At the r2SCAN+U level, Sr2NiRuO6 [I4/m] shows a calculated bandgap energy of 0.00 eV.
At the r2SCAN+rVV10 shifted to the HSE06 gap level, RbTlHg2Se4 [I222] shows a long-wavelength refractive index of 2.61, an ion-clamped dielectric constant of 6.83, a real part of the complex refractive index at 589 nm of 3.05, an optical anisotropy Δn in the long-wavelength limit of 0.517, a double refraction for 589 nm light of 0.702 and a lowest photon energy with direct absorption coefficient α_dir ≥ 1 μm⁻¹ of 2.16 eV.
According to r2SCAN, CaRhIn [Pnma] has a small-sphere absorption in water over the 400–700 nm range of 21 μm²/μm³ and a small-sphere absorption in water over the 700–1350 nm range of 5.6 μm²/μm³.
According to r2SCAN+rVV10, Cs6ZnS4 [P63mc] has an E above hull of 3 meV per atom, a cohesive energy of 2.98 eV per atom and a crystallographic density Dx of 4.17 g/cc.
According to r2SCAN+U, MnUF6·3H2O [C2/c] has a conduction-band density-of-states effective mass of 24 m_0, an effective density of states for electrons at room temperature of 2.9e+21 cm⁻³, a splitting between the lowest CB and the next like-spin CB of 0.00 eV, an energy separation to the opposite-spin conduction band minimum of 1.03 eV, a hole effective mass mp* of 24 m_0 and a hole DOS effective mass of 11 m_0.
At the r2SCAN level, Ru3Pt5 [P4/mmm] shows a formation energy of 0.02 eV per atom.
According to HSE06, BaInSb [P3m1] has a calculated bandgap energy of 0.63 eV.
According to r2SCAN, PrPd3S4 [Pm-3n] has a CIELAB lightness L* of 68, a CIELAB red-green coordinate a* of 4, a b* value of 2 and a C* value in CIELAB color space of 4.
At the r2SCAN + SOC level, CdAl2Te2Se2 [P1] shows a spin splitting ΔEVB of 0.00 meV, a valence-band spin-splitting constant of 0.10 eV Å, a spin splitting ΔCB of 0.00 meV and a spin-splitting coefficient α for conduction electrons of 0.15 eV Å.
According to r2SCAN+rVV10, La7PdCl12 [P-1] has an effective mass of electrons of 2.60 m_0.
At the r2SCAN level, Ca2Ni3AlGe4 [P-4m2] shows a resistivity × MFP, worst axis of 19.9 ×10⁻¹⁶ Ω m².
At the r2SCAN+U+rVV10 level, Cu5RuBr12 [C2/m] shows a Vzz(Ru) of 9.54 ×10²¹ V/m², an asymmetry parameter η of the Ru EFG tensor of 0.74, a magnitude of the Ru quadrupole coupling constant of 106 MHz and a max. NQR freq. (Ru) of 29.3 MHz.